DFT results

| Crystal | Case | Method | Remark | Result |
|---|---|---|---|---|
| bare NiSi (010) substrate (Pnma axes, b < a, c) | F atom (bonded to Mo; 4.3 Å above the adsorbate-free surface's top heavy atom; one of 2 alike) of intact adsorbed MoF6, adsorption density 0.89 nm⁻² | r2SCAN ΔSCF on r2SCAN+rVV10 geometries | not checked against measurements; the thin slab distorts; the surface is metastable, as it has a lower form; partly dissociated, with a bond stretched by over 18%; at best metastable, as a reacted form is lower | F 1s XPS shift due to initial-state effects, relative to Mo-bound F in MoF6 vapor, after adding the work function of the surface without adsorbate -2.46 eV |
| amorphous HfO2 with 6.7 OH per nm² | F atom (bonded to Cl; one of 2 alike) of intact adsorbed ClF3, coverage 0.84 per nm² | r2SCAN ΔSCF on r2SCAN+rVV10 geometries | not checked against measurements; one small patch, and a learned potential made the glass; at best metastable, as a reacted form is lower | initial-state part of the F 1s shift (relative to F bonded to Cl in gaseous ClF3, 1.61 Å from its heavy neighbour) -3.65 eV |
| bare (100)-oriented silicon surface with asymmetric dimers in a primitive (2×2) pattern | F atom (bonded to Ta; F-Ta 1.88 Å; one of 3 alike) of intact adsorbed TaF5, adsorption density 0.85 nm⁻² | r2SCAN ΔSCF on r2SCAN+rVV10 geometries | not checked against measurements; partly dissociated, with a bond stretched by over 18% | initial-state part of the F 1s shift (relative to F bonded to Ta in gaseous TaF5, 1.84 Å from its heavy neighbour) -0.70 eV |